Simulation summary

We ran DFT-r2SCAN on a neutral Pd-on-In antisite (next to 6 In, 4 Ir and 4 Pd) in IrPd3In4 in P4/mmm (32-atom cell) and found that its average outward breathing displacement of the defect's nearest neighbours is -0.009 angstrom and its displacement d_max of the most displaced host atom is 0.100 angstrom.